First-principles data

## tetragonal MgLuNS [P4/mmm]
DFT (LDA) results
lowest optical-branch frequency at the BZ center (negative for an imaginary mode): -227.1 cm-1

## orthorhombic HgCd3Se2Te2 [Amm2]
PET-MAD-S 1.6 (machine-learned potential) results
lowest optical-branch frequency at the BZ center (negative for an imaginary mode): 20.33 cm-1
κl,avg (300 K): 1.331 W m⁻¹ K⁻¹
average lattice thermal conductivity of the isotopically pure crystal at 300 K: 1.339 W m⁻¹ K⁻¹

## ZnAl2O4 spinel [Fd-3m]
DFT-HSE06 results
lowest optical-branch frequency at the BZ center (negative for an imaginary mode): 195.4 cm-1

## tetragonal Nb3Ru4Ag [I4/mmm]
DFT-HSE06 results
lowest optical-branch frequency at the BZ center (negative for an imaginary mode): 108.3 cm-1

## orthorhombic TaIr5 [Cmmm]
DFT-r2SCAN results
lowest optical-branch frequency at the BZ center (negative for an imaginary mode): 115.9 cm-1

## orthorhombic Ga5PAs2Sb2 [Imm2]
DFT-PBEsol results
lowest optical-branch frequency at the BZ center (negative for an imaginary mode): 50.42 cm-1

## orthorhombic AgAuO2 [Pmmm]
DFT-PBEsol results
lowest optical-branch frequency at the BZ center (negative for an imaginary mode): 69.31 cm-1

## orthorhombic Zr3Co [Cmcm], under +2.25% shear between [010] and [001]
PET-OMAD-S (machine-learned potential) results
lowest optical-branch frequency at the BZ center (negative for an imaginary mode): 77.62 cm-1

## tetragonal SrMgZnGa2 [I-4m2], at a pressure of 2 GPa
HISS results
lowest optical-branch frequency at the BZ center (negative for an imaginary mode): 101.4 cm-1

## tetragonal CoAg2SnSe4 [I-4]
PET-OMat-S (machine-learned potential) results
remark: not the ground state
lowest optical-branch frequency at the BZ center (negative for an imaginary mode): 39.98 cm-1

## rhombohedral Sb4S3SeTe2 [R3m]
rVV10 results
lowest optical-branch frequency at the BZ center (negative for an imaginary mode): 15.49 cm-1

## TiMo3S4Te4 [P3m1], +1% uniaxial strain along [11-20]
rVV10 results
lowest optical-branch frequency at the BZ center (negative for an imaginary mode): 13.97 cm-1

## orthorhombic Ba2Ir2CoRhB4 [C222]
DFT-r2SCAN results
lowest optical-branch frequency at the BZ center (negative for an imaginary mode): 78.60 cm-1

## RuIr2CuAl4 [P4mm]
DFT-PBEsol results
lowest optical-branch frequency at the BZ center (negative for an imaginary mode): 83.83 cm-1
phonon-limited basal-plane resistivity at 300 K: 8.359 micro-ohm cm
phonon-limited electrical resistivity ρc at 300 K: 10.55 micro-ohm cm
electron-phonon coupling constant λ: 0.181
electron MFP at 300 K: 23.00 nm

## tetragonal Mg2ScSn [P4/mmm], ε_biax = +2.4% in the (001) plane, all other strains zero
SG4 results
lowest optical-branch frequency at the BZ center (negative for an imaginary mode): 137.0 cm-1

## tetragonal ordered GeS0.5Te0.5 [I-42d]
PET-OMAD-S (machine-learned potential) results
lowest optical-branch frequency at the BZ center (negative for an imaginary mode): -80.57 cm-1